## Ta3Ru2Rh2Co5 [Pmm2, no. 25], +1.5% equibiaxial strain in (001)
MACE-MPA-0 (machine-learned potential) results
atomic volume: 13.6 Å3/atom